Relaxed structures from a DFT study of one Nb atom on free-standing monolayer 1H-MoS2 with Re in place of one Mo

They can include metastable forms and reference structures, such as a clean host or a free molecule. Learned potentials proposed many of the starting structures, and made any amorphous part.

A slab (Mo26NbReS54, net moment 2 μB), relaxed in r2SCAN+rVV10:
82
Lattice="14.2758 8.2421 0 -14.2758 8.2421 0 0 0 17" pbc="T T F"
S 0.006 1.846 6.21
S 3.176 1.836 6.207
S -4.759 4.567 6.244
S -1.592 4.566 6.232
S 1.587 4.579 6.215
S 4.767 4.586 6.22
S 7.941 4.586 6.241
S -9.516 7.322 6.211
S -6.342 7.326 6.223
S -3.174 7.32 6.229
S -0.003 7.33 6.218
S 3.173 7.328 6.221
S 6.354 7.333 6.242
S -7.926 10.075 6.216
S -4.749 10.08 6.234
S -1.588 10.08 6.234
S 1.585 10.079 6.226
S 4.762 10.078 6.235
S 3.162 12.824 6.227
S 6.346 12.816 6.233
S 1.575 15.564 6.218
S 9.546 7.34 6.324
S 12.688 7.354 6.336
S 11.096 10.04 6.316
S 7.936 10.073 6.262
S -3.162 12.836 6.266
S -0.014 12.83 6.25
Re 0.045 0.061 7.731
Mo -1.544 2.732 7.792
Mo 1.59 2.745 7.774
Mo 4.76 2.748 7.769
Mo -4.779 2.763 7.828
Mo -9.522 5.499 7.778
Mo -6.348 5.503 7.788
Mo -3.173 5.493 7.793
Mo 0.003 5.499 7.773
Mo 3.172 5.492 7.774
Mo 6.342 5.493 7.793
Mo -11.103 8.243 7.76
Mo -7.936 8.244 7.772
Mo -4.759 8.242 7.783
Mo -1.586 8.241 7.782
Mo 1.585 8.241 7.777
Mo 4.749 8.241 7.787
Mo 7.906 8.255 7.824
Mo -6.349 10.984 7.785
Mo -3.168 10.988 7.804
Mo 0.003 10.984 7.792
Mo 3.169 10.993 7.786
Mo 6.338 10.995 7.803
Mo -4.761 13.707 7.827
Mo -1.585 13.723 7.842
Mo 1.582 13.738 7.793
Mo 11.11 8.238 7.888
S 0.023 1.802 9.345
S -7.941 4.594 9.345
S -1.567 4.584 9.333
S 1.587 4.576 9.33
S 4.75 4.571 9.335
S -9.526 7.333 9.328
S -6.353 7.337 9.337
S -3.171 7.329 9.341
S 0.002 7.325 9.334
S 3.162 7.319 9.335
S -12.709 7.359 9.306
S -11.096 10.071 9.324
S -7.94 10.068 9.332
S -4.763 10.067 9.345
S -1.58 10.062 9.349
S 1.591 10.065 9.341
S 4.746 10.074 9.347
S 3.173 12.828 9.341
S -4.768 4.611 9.361
S 6.309 7.319 9.358
S 7.909 10.087 9.379
S -6.371 12.792 9.358
S -3.175 12.799 9.384
S 0.024 12.796 9.365
S -3.165 1.955 9.515
S 9.402 7.256 9.484
S -1.51 15.477 9.62
Nb 11.085 8.235 10.793

A slab (Mo26NbReS54, net moment 2 μB), relaxed in r2SCAN+rVV10:
82
Lattice="14.2758 8.2421 0 -14.2758 8.2421 0 0 0 17" pbc="T T F"
S -0.006 1.841 6.331
S 3.185 1.839 6.273
S -7.928 4.578 6.289
S -4.749 4.561 6.305
S -1.59 4.565 6.303
S 1.589 4.59 6.276
S 4.768 4.588 6.273
S 7.952 4.591 6.295
S -9.507 7.324 6.277
S -6.333 7.321 6.277
S -3.164 7.324 6.288
S 0 7.33 6.288
S 3.173 7.34 6.276
S 6.356 7.334 6.285
S -7.919 10.078 6.273
S -4.747 10.081 6.285
S -1.574 10.087 6.307
S 1.575 10.092 6.304
S 4.761 10.084 6.288
S 7.948 10.078 6.307
S 3.158 12.826 6.304
S 1.59 15.559 6.331
S 9.56 7.335 6.356
S 11.107 10.033 6.368
S -0.033 12.845 6.367
S -3.144 12.854 6.356
S 12.745 7.358 6.498
Re 0.11 0.065 7.849
Mo 1.618 2.772 7.837
Mo 4.771 2.755 7.83
Mo -9.511 5.498 7.847
Mo -6.34 5.496 7.844
Mo 0.005 5.5 7.846
Mo 3.179 5.506 7.829
Mo 6.347 5.498 7.838
Mo -7.919 8.243 7.83
Mo -4.755 8.241 7.837
Mo -1.583 8.243 7.849
Mo 1.589 8.246 7.843
Mo 4.759 8.247 7.837
Mo -11.068 8.258 7.838
Mo -6.342 10.99 7.838
Mo 6.347 10.993 7.85
Mo -4.76 2.748 7.888
Mo -1.602 2.761 7.885
Mo -3.17 5.5 7.854
Mo 9.507 5.489 7.893
Mo 7.92 8.247 7.862
Mo -3.175 10.978 7.862
Mo -0.001 10.989 7.887
Mo 3.178 10.99 7.854
Mo 1.588 13.717 7.886
Mo 11.09 8.236 7.98
Mo -1.598 13.728 7.98
S 3.202 1.849 9.396
S -7.926 4.585 9.402
S -4.762 4.598 9.417
S -1.582 4.611 9.418
S 1.605 4.601 9.395
S 4.761 4.585 9.387
S 7.905 4.564 9.414
S -9.491 7.333 9.396
S -6.34 7.33 9.393
S -3.174 7.334 9.402
S 0.007 7.329 9.402
S 3.178 7.329 9.392
S 6.326 7.323 9.401
S -7.926 10.073 9.387
S -4.771 10.06 9.401
S -1.591 10.057 9.423
S 1.6 10.062 9.417
S 4.764 10.07 9.403
S 7.914 10.079 9.424
S 3.201 12.81 9.419
S -3.18 1.864 9.481
S 0.021 1.911 9.472
S -12.613 7.307 9.474
S 9.435 7.319 9.457
S -3.22 12.754 9.457
S 0.023 12.798 9.481
S 12.286 7.093 9.894
Nb 14.123 8.158 10.727

A slab (Mo26NbReS54), relaxed in r2SCAN+rVV10:
82
Lattice="14.2758 8.2421 0 -14.2758 8.2421 0 0 0 17" pbc="T T F"
S -0.031 1.776 5.786
S -4.785 4.562 5.845
S -1.584 4.639 5.767
S -12.645 7.313 5.776
S -9.514 7.32 5.85
S -3.191 7.333 5.849
S -0.006 7.331 5.849
S 11.024 10.038 5.779
S -0.028 12.806 5.842
S 3.164 12.807 5.849
S -1.644 15.526 5.79
S 3.137 1.832 5.856
S 1.563 4.528 5.858
S 4.735 4.564 5.877
S 7.906 4.567 5.881
S -6.357 7.32 5.865
S 3.153 7.3 5.874
S 6.319 7.312 5.881
S 9.481 7.307 5.858
S -7.956 10.071 5.876
S -4.78 10.071 5.876
S -1.607 10.07 5.863
S 1.572 10.065 5.863
S 4.739 10.056 5.876
S 7.907 10.069 5.87
S -3.187 12.807 5.87
S 6.329 12.805 5.864
Mo -1.643 2.758 7.244
Re -0.022 16.406 7.246
Mo 1.487 2.674 7.407
Mo 4.718 2.735 7.426
Mo -6.359 5.483 7.416
Mo -3.182 5.482 7.376
Mo -0.009 5.482 7.386
Mo 3.138 5.457 7.423
Mo 6.32 5.482 7.438
Mo 9.504 5.487 7.427
Mo -11.11 8.247 7.387
Mo -7.946 8.233 7.421
Mo -4.77 8.232 7.422
Mo -1.599 8.234 7.41
Mo 1.568 8.232 7.419
Mo 4.733 8.226 7.435
Mo 7.916 8.236 7.427
Mo 11.093 8.239 7.372
Mo -6.367 10.979 7.436
Mo -3.186 10.982 7.43
Mo -0.017 10.985 7.415
Mo 3.152 10.987 7.421
Mo 6.325 10.98 7.43
Mo 9.515 10.984 7.406
Mo -1.589 13.741 7.406
Mo 1.566 13.743 7.375
Mo 4.742 13.732 7.41
S -1.572 4.516 8.899
S -12.752 7.388 8.887
S -3.088 1.815 8.971
S 3.083 1.81 8.971
S 1.517 4.499 8.962
S -4.754 4.575 8.955
S 4.72 4.558 8.989
S 7.916 4.571 8.991
S -9.544 7.324 8.963
S -6.357 7.314 8.976
S -3.176 7.295 8.961
S -0.016 7.302 8.96
S 3.137 7.295 8.982
S 6.327 7.319 8.99
S 9.524 7.331 8.962
S 12.728 7.417 8.953
S -7.967 10.06 8.986
S -4.773 10.06 8.986
S -1.596 10.06 8.976
S 1.567 10.068 8.975
S 4.732 10.067 8.984
S 7.93 10.074 8.975
S -3.171 12.825 8.975
S -0.001 12.826 8.955
S 3.137 12.839 8.959
S 6.326 12.819 8.976
Nb -0.56 1.506 9.385
S 0.407 2.123 11.233

A slab (Mo26NbReS54), relaxed in r2SCAN+rVV10:
82
Lattice="14.2758 8.2421 0 -14.2758 8.2421 0 0 0 17" pbc="T T F"
S -0.013 1.878 5.776
S -1.584 4.586 5.85
S 1.601 4.58 5.849
S -12.626 7.299 5.79
S -11.078 10.058 5.842
S -4.757 10.055 5.85
S -1.56 10.06 5.845
S -6.348 12.814 5.849
S -3.227 12.793 5.767
S 0.069 12.771 5.779
S -1.524 15.57 5.786
S -4.745 4.559 5.876
S 4.771 4.572 5.863
S -9.5 7.321 5.87
S -6.333 7.31 5.876
S -3.163 7.32 5.866
S 0.02 7.321 5.864
S 3.195 7.319 5.876
S 6.376 7.323 5.874
S 9.571 7.333 5.858
S 11.119 10.044 5.856
S -7.919 10.059 5.863
S 1.6 10.056 5.87
S 4.782 10.06 5.881
S 7.954 10.062 5.877
S 3.206 12.801 5.859
S 6.366 12.807 5.881
Re -14.199 8.263 7.246
Mo -1.569 13.683 7.244
Mo -1.589 2.74 7.387
Mo 1.589 2.728 7.374
Mo -9.505 5.488 7.427
Mo -6.326 5.481 7.437
Mo -3.158 5.487 7.422
Mo 0.011 5.484 7.411
Mo 3.183 5.479 7.421
Mo 6.36 5.485 7.42
Mo -11.107 8.238 7.406
Mo -7.92 8.235 7.43
Mo -4.746 8.238 7.423
Mo -1.571 8.237 7.416
Mo 1.602 8.231 7.43
Mo 4.784 8.229 7.435
Mo 7.979 8.232 7.423
Mo 11.215 8.194 7.407
Mo -9.506 10.978 7.415
Mo -6.333 10.984 7.41
Mo -3.159 10.989 7.376
Mo 0.004 10.992 7.406
Mo 3.184 10.98 7.427
Mo 6.367 10.976 7.438
Mo 9.546 10.961 7.426
Mo -4.745 13.736 7.386
Mo 1.592 13.731 7.372
S -0.024 1.748 8.886
S -3.126 12.866 8.9
S 3.167 1.829 8.955
S 1.587 4.541 8.959
S -7.918 4.571 8.991
S -4.73 4.556 8.986
S -1.572 4.558 8.963
S 4.772 4.566 8.975
S -9.523 7.327 8.975
S -6.327 7.322 8.986
S -3.157 7.323 8.976
S 0.01 7.312 8.976
S 3.19 7.308 8.984
S 6.388 7.312 8.982
S 9.619 7.308 8.962
S 11.164 10.008 8.971
S -7.916 10.073 8.977
S -4.731 10.088 8.961
S -1.587 10.08 8.955
S 1.585 10.074 8.975
S 4.772 10.063 8.99
S 7.967 10.051 8.989
S -6.317 12.82 8.96
S 3.163 12.826 8.962
S -0.029 12.903 8.97
S 1.487 15.557 8.953
Nb -1.026 15.248 9.385
S 12.233 7.536 11.233

A slab (Mo26NbReS54, net moment 2 μB), relaxed in r2SCAN+rVV10:
82
Lattice="14.2758 8.2421 0 -14.2758 8.2421 0 0 0 17" pbc="T T F"
S 0.025 2.175 6.386
S 4.801 4.61 6.538
S 1.638 4.803 6.466
S -11.047 10.068 6.529
S -1.616 4.627 6.617
S -6.337 7.241 6.647
S -9.486 7.267 6.616
S -3.189 7.295 6.641
S -0.012 7.418 6.582
S 6.363 7.359 6.641
S 3.201 7.459 6.564
S -7.904 10.014 6.58
S -4.77 10.028 6.623
S 1.627 15.433 6.592
S -4.744 4.46 6.735
S -1.601 10.091 6.665
S 4.789 10.141 6.675
S 1.572 10.155 6.667
S -6.325 12.797 6.652
S 3.142 12.822 6.707
S 6.355 12.794 6.708
S 9.526 7.265 6.778
S 8.001 10.067 6.767
S -3.156 12.847 6.801
S -0.11 12.852 6.816
S 11.157 9.889 6.92
S 12.847 7.451 7.393
Re 0.604 0.56 7.89
Mo 1.666 3.004 7.996
Mo 0.029 5.588 8.115
Mo 3.216 5.602 8.074
Mo -11.053 8.195 8.147
Mo -9.493 10.997 8.083
Mo -1.446 2.872 8.23
Mo -3.165 5.483 8.223
Mo 6.326 5.485 8.158
Mo -7.928 8.2 8.178
Mo -4.779 8.199 8.19
Mo -1.598 8.242 8.184
Mo 1.591 8.289 8.158
Mo 4.757 8.285 8.181
Mo -6.372 10.934 8.17
Mo -3.23 10.912 8.228
Mo 3.181 11.009 8.248
Mo 4.753 13.738 8.246
Mo -6.33 5.454 8.255
Mo 7.881 8.206 8.284
Mo -0.03 10.968 8.274
Mo 6.364 10.987 8.279
Mo -4.842 13.664 8.319
Mo 1.549 13.653 8.298
Mo 9.571 10.928 8.359
Mo -1.676 13.591 8.536
Mo 10.851 8.048 8.581
S 3.189 1.896 9.6
S 1.674 4.739 9.634
S 4.725 4.577 9.655
S 0.019 7.359 9.712
S 3.175 7.362 9.699
Nb 13.246 8.438 9.654
S -7.98 10.053 9.697
S 0.247 2.223 9.754
S -7.933 4.585 9.817
S -4.722 4.571 9.832
S -1.512 4.689 9.754
S -9.523 7.349 9.77
S -6.354 7.309 9.765
S -3.178 7.322 9.753
S 6.246 7.287 9.76
S -4.831 9.995 9.755
S -1.627 10.008 9.787
S 1.595 10.045 9.781
S 4.756 10.067 9.796
S -6.471 12.722 9.771
S 3.184 12.82 9.835
S 1.471 15.612 9.761
S 7.923 10.045 9.86
S -3.347 12.575 9.892
S 0.031 12.704 9.923
S -2.947 1.782 9.973
S 9.208 7.175 9.98
S -2.204 14.955 10.614

A slab (Mo26NbReS54, net moment 2 μB), relaxed in r2SCAN+rVV10:
82
Lattice="14.2758 8.2421 0 -14.2758 8.2421 0 0 0 17" pbc="T T F"
S 0.053 2.105 6.929
S -4.707 4.519 6.949
S 4.69 4.535 6.947
S -1.59 4.786 6.872
S 1.573 4.866 6.859
S -9.309 7.145 6.851
S 9.265 7.151 6.851
S -6.289 7.265 6.94
S 6.25 7.274 6.936
S -3.188 7.381 6.936
S 3.159 7.414 6.933
S -0.025 7.478 6.93
S -7.997 10.006 6.944
S 7.972 10.001 6.947
S -4.821 10.05 6.934
S -1.629 10.123 6.94
S 1.587 10.131 6.943
S 4.785 10.069 6.935
S -6.466 12.723 6.932
S 6.437 12.719 6.934
S -3.273 12.764 6.945
S -0.03 12.824 6.946
S 3.221 12.786 6.939
S -1.82 15.422 6.866
S 11.196 9.949 7.021
S -11.223 9.987 7
S 1.683 15.499 6.977
Mo -1.575 3.104 8.501
Mo 1.573 3.231 8.5
Mo -6.286 5.427 8.5
Mo 6.258 5.437 8.5
Mo -3.167 5.564 8.501
Mo 3.157 5.598 8.5
Mo -0.014 5.684 8.501
Mo -10.742 7.917 8.5
Mo 10.715 7.92 8.5
Mo 7.83 8.147 8.5
Mo -7.878 8.154 8.5
Mo -4.766 8.239 8.5
Mo -1.618 8.318 8.501
Mo 1.574 8.326 8.5
Mo 4.734 8.26 8.5
Nb 13.042 8.811 8.502
Re -12.925 9.012 8.5
Mo -9.567 10.939 8.5
Mo -6.426 10.918 8.5
Mo 6.396 10.92 8.5
Mo 9.559 10.918 8.501
Mo -3.253 10.969 8.5
Mo -0.025 11.015 8.5
Mo 3.21 10.987 8.5
Mo -4.919 13.634 8.5
Mo -1.667 13.644 8.501
Mo 1.597 13.641 8.5
Mo 4.88 13.636 8.5
S 11.196 9.949 9.98
S -11.223 9.987 9.999
S 1.683 15.499 10.023
S 0.053 2.105 10.072
S -4.707 4.519 10.052
S 4.69 4.535 10.053
S -1.59 4.786 10.129
S 1.574 4.866 10.142
S -9.31 7.146 10.149
S 9.264 7.151 10.149
S -6.289 7.265 10.061
S 6.25 7.274 10.064
S -3.188 7.381 10.065
S 3.159 7.414 10.067
S -0.025 7.478 10.07
S -7.997 10.006 10.056
S 7.972 10 10.054
S -4.821 10.05 10.066
S -1.629 10.123 10.061
S 1.587 10.131 10.058
S 4.785 10.069 10.065
S -6.466 12.723 10.069
S 6.437 12.719 10.067
S -3.274 12.764 10.056
S -0.03 12.824 10.055
S 3.221 12.787 10.061
S -1.82 15.422 10.136

A slab (Mo26NbReS54), relaxed in r2SCAN+rVV10:
82
Lattice="14.2758 8.2421 0 -14.2758 8.2421 0 0 0 17" pbc="T T F"
Nb 14.113 8.163 6.273
S 12.274 7.101 7.109
S -3.194 1.87 7.52
S 0.007 1.916 7.527
S -12.626 7.312 7.527
S 9.423 7.325 7.545
S -3.233 12.762 7.545
S 0.01 12.805 7.52
S 3.189 1.855 7.604
S -7.939 4.591 7.598
S -4.775 4.604 7.584
S -1.596 4.617 7.583
S 1.591 4.606 7.605
S 4.747 4.591 7.613
S 7.892 4.571 7.587
S -9.504 7.339 7.605
S -6.353 7.337 7.608
S -3.187 7.34 7.598
S -0.006 7.335 7.599
S 3.164 7.336 7.608
S 6.314 7.33 7.599
S -7.939 10.08 7.613
S -4.784 10.067 7.599
S -1.604 10.064 7.577
S 1.587 10.068 7.584
S 4.751 10.076 7.598
S 7.901 10.085 7.577
S 3.188 12.816 7.583
Mo 11.076 8.243 9.022
Mo -1.611 13.735 9.022
Mo -4.773 2.754 9.114
Mo -1.615 2.767 9.115
Mo -3.183 5.506 9.146
Mo 9.494 5.496 9.108
Mo 7.907 8.253 9.139
Mo -3.188 10.985 9.139
Mo -0.014 10.995 9.114
Mo 3.164 10.996 9.146
Mo 1.576 13.723 9.115
Re 0.096 0.07 9.15
Mo 1.604 2.778 9.163
Mo 4.758 2.761 9.17
Mo -9.524 5.504 9.154
Mo -6.354 5.502 9.157
Mo -0.008 5.506 9.154
Mo 3.166 5.512 9.171
Mo 6.333 5.504 9.162
Mo -7.932 8.249 9.171
Mo -4.768 8.248 9.163
Mo -1.596 8.249 9.151
Mo -11.081 8.264 9.163
Mo 1.576 8.252 9.157
Mo 4.746 8.253 9.163
Mo -6.355 10.997 9.162
Mo 6.334 10.999 9.151
S 12.732 7.365 10.503
S 9.546 7.342 10.645
S 11.094 10.04 10.634
S -3.157 12.86 10.645
S -0.046 12.851 10.634
S -0.02 1.847 10.669
S 3.172 1.846 10.727
S -7.941 4.585 10.712
S -4.762 4.568 10.696
S -1.603 4.571 10.697
S 1.575 4.596 10.724
S 4.755 4.594 10.727
S 7.938 4.598 10.705
S -9.52 7.33 10.724
S -6.346 7.327 10.724
S -3.177 7.331 10.712
S -0.013 7.336 10.712
S 3.16 7.346 10.724
S 6.343 7.34 10.715
S -7.933 10.084 10.727
S -4.76 10.087 10.715
S -1.588 10.093 10.694
S 1.563 10.098 10.696
S 4.748 10.09 10.712
S 7.935 10.084 10.694
S 3.145 12.832 10.698
S 1.577 15.566 10.669

A slab (Mo26NbReS54), relaxed in r2SCAN+rVV10:
82
Lattice="14.2758 8.2421 0 -14.2758 8.2421 0 0 0 17" pbc="T T F"
S -7.93 4.579 6.288
S -4.755 4.564 6.307
S 4.753 4.564 6.307
S 7.928 4.579 6.288
S -12.681 7.33 6.331
S -9.529 7.338 6.303
S -6.352 7.322 6.288
S -3.174 7.315 6.285
S -0.001 7.304 6.295
S 3.172 7.315 6.285
S 6.35 7.322 6.288
S 9.527 7.338 6.303
S 12.678 7.329 6.331
S -7.952 10.076 6.304
S -4.771 10.068 6.276
S -1.59 10.063 6.273
S 1.588 10.063 6.273
S 4.769 10.068 6.276
S 7.95 10.076 6.304
S -3.181 12.815 6.276
S -0.001 12.808 6.273
S 3.179 12.816 6.276
S -3.137 1.85 6.366
S 3.135 1.85 6.366
S -1.573 4.54 6.355
S 1.571 4.54 6.355
S -0.001 1.77 6.497
Mo -6.347 5.493 7.849
Mo 6.345 5.493 7.849
Mo -4.763 8.241 7.837
Mo -1.589 8.241 7.838
Mo 1.586 8.241 7.838
Mo 4.761 8.241 7.837
Mo -6.347 10.987 7.843
Mo -3.179 10.98 7.83
Mo -0.001 10.977 7.83
Mo 3.178 10.98 7.83
Mo 6.345 10.987 7.843
Mo -4.761 13.732 7.846
Mo -1.592 13.7 7.837
Mo 1.59 13.7 7.837
Mo 4.758 13.732 7.846
Re -0.001 16.36 7.85
Mo -4.76 2.75 7.887
Mo 4.758 2.75 7.887
Mo -3.183 5.504 7.862
Mo -0.001 5.508 7.892
Mo 3.181 5.504 7.862
Mo -7.929 8.239 7.854
Mo 7.927 8.239 7.854
Mo -11.086 8.252 7.885
Mo 11.084 8.251 7.885
Mo -1.589 2.764 7.978
Mo 1.587 2.764 7.978
S -4.772 4.593 9.423
S 4.77 4.593 9.423
S -9.493 7.309 9.418
S -6.339 7.326 9.402
S -3.179 7.345 9.401
S 3.177 7.346 9.401
S 6.337 7.326 9.402
S 9.491 7.309 9.418
S -0.001 7.358 9.414
S -7.914 10.069 9.416
S -4.759 10.07 9.393
S -1.59 10.071 9.387
S 1.588 10.071 9.387
S 4.757 10.07 9.393
S 7.913 10.069 9.416
S -6.344 12.816 9.402
S -3.182 12.797 9.395
S -0.001 12.789 9.396
S 3.18 12.797 9.395
S 6.342 12.816 9.402
S -1.621 4.655 9.456
S 1.619 4.655 9.456
S -11.073 10.067 9.48
S 11.071 10.067 9.48
S -1.644 15.514 9.473
S 1.642 15.514 9.473
S -0.001 2.298 9.891
Nb -0.001 0.175 10.727

A slab (Mo26NbReS54, net moment 2 μB), relaxed in r2SCAN+rVV10:
82
Lattice="14.2758 8.2421 0 -14.2758 8.2421 0 0 0 17" pbc="T T F"
S -0.001 2.119 6.733
S -12.44 7.181 6.733
S 12.438 7.181 6.732
S -4.752 4.57 6.843
S 4.75 4.57 6.843
S 7.91 4.566 6.834
S -6.332 7.314 6.83
S -3.171 7.342 6.831
S -0.001 7.347 6.834
S 3.168 7.342 6.83
S 6.33 7.314 6.83
S -7.943 10.07 6.842
S -4.776 10.066 6.83
S -1.584 10.083 6.842
S 1.582 10.083 6.842
S 4.774 10.066 6.83
S 7.941 10.07 6.842
S 6.364 12.808 6.834
S 3.16 1.824 6.909
S -1.603 4.619 6.862
S 1.6 4.619 6.862
S -9.474 7.318 6.861
S 9.472 7.318 6.861
S 11.113 10.066 6.909
S -3.202 12.785 6.861
S -0.001 12.833 6.908
S 3.2 12.786 6.861
Re 14.275 8.241 7.441
Mo 4.76 2.748 8.414
Mo -6.333 5.486 8.394
Mo -3.185 5.527 8.398
Mo -0.001 5.542 8.407
Mo 3.183 5.527 8.398
Mo 6.331 5.486 8.394
Mo 9.474 5.469 8.406
Mo -7.897 8.234 8.398
Mo -4.759 8.241 8.388
Mo 4.757 8.241 8.387
Mo 7.895 8.234 8.398
Mo -1.587 8.255 8.395
Mo 1.585 8.256 8.394
Mo -6.359 10.981 8.394
Mo -3.197 10.961 8.398
Mo -0.001 10.986 8.414
Mo 3.195 10.961 8.397
Mo 6.357 10.981 8.394
Mo 9.514 10.99 8.415
Mo -1.649 13.697 8.45
Mo 1.646 13.697 8.45
Mo 4.8 13.711 8.406
Mo -1.59 2.818 8.451
Mo 1.588 2.818 8.451
Mo -11.04 8.208 8.45
Mo 11.038 8.207 8.45
Nb -0.001 -0.001 9.728
S 3.184 1.837 9.968
S -4.758 4.586 9.961
S 4.756 4.586 9.961
S 7.899 4.56 9.96
S -1.617 4.669 9.966
S 1.615 4.67 9.966
S -9.424 7.305 9.966
S -6.322 7.315 9.952
S 6.319 7.316 9.952
S 9.421 7.305 9.966
S -3.177 7.351 9.953
S -0.001 7.361 9.961
S 3.175 7.351 9.952
S -7.925 10.067 9.961
S -4.78 10.056 9.952
S -1.595 10.07 9.961
S 1.593 10.07 9.961
S 4.778 10.056 9.952
S 7.923 10.067 9.961
S 11.09 10.079 9.968
S -3.238 12.748 9.965
S 3.236 12.748 9.965
S -0.001 12.806 9.968
S 6.375 12.802 9.96
S -0.001 2.268 10.268
S 12.309 7.106 10.267
S 1.964 15.348 10.267

A slab (Mo26NbReS54, net moment 2 μB), relaxed in r2SCAN+rVV10:
82
Lattice="14.2758 8.2421 0 -14.2758 8.2421 0 0 0 17" pbc="T T F"
S -12.049 7.217 6.647
S 12.046 7.218 6.647
S 0 13.061 6.76
S -0.001 7.31 6.926
S -1.595 10.112 6.889
S 1.593 10.112 6.889
S -3.35 12.769 6.891
S 3.348 12.769 6.89
S -3.213 1.857 7.022
S 3.211 1.857 7.021
S -1.58 4.517 7.003
S 1.577 4.517 7.003
S -7.855 4.582 6.99
S -4.744 4.588 6.998
S 4.742 4.589 6.998
S 7.853 4.582 6.991
S -6.292 7.331 7.001
S -3.16 7.329 6.952
S 3.157 7.329 6.952
S 6.29 7.331 7.002
S -9.327 7.353 7.008
S 9.325 7.353 7.009
S -7.919 10.09 7.017
S -4.793 10.068 6.968
S 4.791 10.067 6.968
S 7.917 10.09 7.018
Re -0.002 15.536 7.012
S -0.001 1.492 7.18
Mo -1.804 13.783 8.345
Mo 1.802 13.783 8.345
Mo -0.001 11.09 8.389
Mo -9.431 5.49 8.532
Mo -3.151 5.514 8.533
Mo -0.001 5.493 8.52
Mo 3.149 5.514 8.533
Mo 9.429 5.49 8.533
Mo -10.927 8.273 8.547
Mo -4.718 8.252 8.536
Mo -1.567 8.278 8.468
Mo 1.565 8.278 8.468
Mo 4.716 8.252 8.536
Mo 10.924 8.273 8.548
Mo -3.188 10.999 8.478
Mo 3.186 10.999 8.477
Mo -1.619 2.716 8.604
Mo 1.617 2.716 8.603
Mo -4.776 2.777 8.577
Mo 4.774 2.777 8.576
Mo -6.302 5.51 8.567
Mo 6.3 5.51 8.567
Mo -7.835 8.259 8.585
Mo 7.833 8.259 8.586
Mo -6.349 11.006 8.557
Mo 6.346 11.006 8.557
Nb -0.001 0.012 9.159
S -0.001 12.98 9.833
S -0.001 7.367 10.037
S -1.525 10.154 9.986
S 1.523 10.154 9.986
S -3.203 12.813 10.034
S 3.202 12.813 10.033
S -7.894 4.586 10.12
S -4.721 4.614 10.121
S -1.588 4.612 10.097
S 1.586 4.612 10.096
S 4.719 4.614 10.121
S 7.892 4.586 10.121
S -9.397 7.319 10.123
S -6.26 7.339 10.132
S 6.258 7.339 10.133
S 9.394 7.319 10.125
S -3.107 7.368 10.07
S 3.105 7.368 10.07
S -11.049 10.082 10.135
S -7.901 10.103 10.136
S -4.721 10.092 10.081
S 4.719 10.092 10.081
S 7.898 10.103 10.136
S 11.047 10.083 10.136
S -12.409 7.217 10.162
S 12.407 7.217 10.163
S -0.001 2.089 10.353

A slab (Mo26NbReS54), relaxed in r2SCAN+rVV10:
82
Lattice="14.2758 8.2421 0 -14.2758 8.2421 0 0 0 17" pbc="T T F"
S -3.573 12.669 6.679
S 0.014 2.131 6.817
S -3.163 1.896 6.918
S -4.716 4.619 6.94
S 4.686 4.602 6.933
S 7.751 4.557 6.878
S -1.59 4.71 6.928
S 1.591 4.7 6.94
S 6.325 7.34 6.919
S -3.182 7.388 6.931
S 0.008 7.423 6.945
S 3.174 7.4 6.944
S 9.462 7.362 6.883
S 12.686 7.378 6.904
S -4.877 10.013 6.897
S -8.001 10.061 6.943
S -1.603 10.117 6.927
S 7.961 10.103 6.937
S -0.278 12.828 6.894
S 3.148 1.847 6.977
S -7.823 4.578 6.974
S -9.498 7.318 7.013
S -6.364 7.321 6.952
S 4.832 10.069 6.974
S 1.635 10.165 6.985
S 3.424 12.746 6.977
S 1.626 15.484 7.032
Mo -2.183 13.553 8.269
Mo 9.328 5.473 8.411
Mo 11.06 8.285 8.437
Mo -3.314 10.969 8.418
Nb -0.001 0.494 8.501
Mo -4.723 2.78 8.492
Mo 4.72 2.78 8.509
Mo -1.601 2.893 8.487
Mo 1.599 2.893 8.514
Mo -6.271 5.505 8.523
Mo 6.269 5.505 8.477
Mo -3.16 5.578 8.497
Mo -0.001 5.597 8.5
Mo 3.158 5.578 8.504
Mo -4.794 8.246 8.493
Mo 4.792 8.246 8.507
Mo -7.926 8.253 8.53
Mo -1.606 8.316 8.489
Mo 1.603 8.316 8.511
Mo 7.924 8.253 8.47
Mo -6.426 10.988 8.47
Mo -0.001 11.033 8.5
Mo 6.423 10.988 8.53
Re -0.001 14.535 8.5
Mo -9.331 5.473 8.59
Mo -11.062 8.285 8.563
Mo 3.312 10.969 8.582
Mo 2.18 13.553 8.731
S -3.151 1.847 10.023
S 7.82 4.578 10.027
S 6.362 7.321 10.048
S 9.496 7.318 9.987
S -4.834 10.07 10.026
S -1.638 10.165 10.015
S -3.426 12.747 10.023
S -1.629 15.483 9.969
S 3.16 1.896 10.083
S -7.754 4.557 10.122
S -4.688 4.602 10.068
S 4.714 4.62 10.061
S -1.594 4.7 10.06
S 1.587 4.71 10.072
S -6.328 7.34 10.081
S -12.688 7.378 10.097
S -9.464 7.361 10.117
S -3.176 7.4 10.057
S -0.01 7.423 10.055
S 3.179 7.389 10.069
S 4.874 10.013 10.103
S -7.963 10.103 10.064
S 1.601 10.117 10.073
S 7.999 10.061 10.058
S 0.276 12.828 10.105
S -0.016 2.131 10.184
S 3.57 12.669 10.322
